First-principles data

Sr₂LaN₂ (P-3m1) | r²SCAN | ρ_calc 4.53 g cm⁻³ | energy above the lowest-energy combination of other phases 4 meV/atom | cohesive energy per atom 4.43 eV/atom | DOS at E_F 0.17 per eV per atom